rhombohedral InGa₅As₆ (R3) by DFT (PBEsol) -> formation energy -0.28 eV/atom
orthorhombic Ca₂RhPdGa (Imm2) by hybrid DFT (HSE06) -> formation energy -0.79 eV/atom
tetragonal Y₃ZnAl₂ (P4/mmm) by optPBE-vdW -> formation energy -0.45 eV/atom
trigonal YZr₂N₃ (P3̄m1) by rev-vdW-DF2 -> formation energy -1.98 eV/atom
cubic NbFeCoSi (F4̄3m) by DFT (r2SCAN) -> formation energy -0.35 eV/atom
ZrWSe4 (P2/m) by MACE-MPA-0 (machine-learned potential) (remark: doubtful: it includes the strain energy of another functional's geometry) -> formation energy -0.78 eV/atom
monoclinic FeC₂N₂Se₂ (C2/m) by rVV10 (remark: not the ground state) -> formation energy 0.27 eV/atom
monoclinic PbSn₂Te₂Se (C2) by DFT (PBEsol) -> formation energy -0.36 eV/atom
orthorhombic Hg₂CdTe₃ (Imm2) by DFT (PBEsol) -> formation energy -0.22 eV/atom
monoclinic Y₄Ga₃Si (Cm) by DFT (r2SCAN) -> formation energy -0.83 eV/atom
tetragonal KMg₄As₃ (P4/mmm) by DFT (PBEsol) -> formation energy -0.61 eV/atom
YCuSi (P-62m) by DFT (r2SCAN) -> formation energy -0.65 eV/atom
NbOI2 (C2) by DFT-LDA (remark: doubtful) -> formation energy -1.65 eV/atom
trigonal PbHgS₂ (P3m1) by DFT (PBEsol) -> formation energy -0.25 eV/atom
BaNbSbO6 (Cm) by hybrid DFT (HSE06) -> formation energy -2.39 eV/atom
tetragonal LaGe₂TaO₈ (I4̄m2) by DFT (r2SCAN) -> formation energy -2.48 eV/atom
rhombohedral PtAl₄Si (R3̄m) by DFT (r2SCAN) -> formation energy -0.49 eV/atom
tetragonal AgCu (P4/nmm) by DFT (r2SCAN) -> formation energy 0.08 eV/atom
rhombohedral InAg₂Sb (R3̄m) by MS0 -> formation energy 0.08 eV/atom
monoclinic Na₂MgZrSe₄ (P2/m) by rSCAN (remark: doubtful: it includes the strain energy of another functional's geometry) -> formation energy -1.51 eV/atom
tetragonal In₂At₃ (I4₁/amd) by DFT (PBEsol) -> formation energy -0.40 eV/atom
tetragonal MgVRh₂ (P4/mmm) by TM -> formation energy -0.42 eV/atom
Fe8Co3Ni (C2/m) by DFT (PBEsol) -> formation energy 0.01 eV/atom
MgYScAl (F-43m) by hybrid DFT (HSE06) -> formation energy -0.33 eV/atom